DFT results

* N-site OH substitutional in a freestanding hexagonal BN sheet: rev-vdW-DF2 (remark: one charge is never the lowest in HSE06 (negative U); the conduction band edge is a weakly bound state; such values missed their lab check) (2+/+) CTL below the CBM 5.54 eV, (+/0) CTL below the CBM 4.90 eV